Calculated properties

With AM05, we obtain for Ag2POF5 (space group Imm2) a conduction-band effective mass of 0.56 m_e. With GGA-PBEsol, we obtain for Cr3Fe5 (space group Cmmm) ((001) in-plane biaxial strain of +1%) (remark: doubtful) a volume per atom of 10.6 Å^3/atom. Calculations on ordered Mg0.5Cd0.5S (space group P4/mmm) with PET-OMat-S (machine-learned potential) yield a volume per atom of 19.5 Å^3/atom. With r2SCAN+D3(BJ), we obtain for C16H8O3 (space group P212121) a formation energy of -0.11 eV/atom.